Calculated properties

We ran DD-PBE0 on H_i defect in amorphous In-Ga-Sn oxide, cation ratio In:Ga:Sn = 4:1:1 (E_F = E_C, 18 sampled sites capable of trapping electrons) (remark: a learned potential made the glass; not checked against measurements) and found that its proportion of sites with a stable charge of +1 is 100 %.